DFT results

crystal & space group & theory & mean atomic volume [A^3/atom] \\
\hline
tetragonal BaPbHfSnO$_6$ & I$\bar{4}$ & GGA-PBE & 14 \\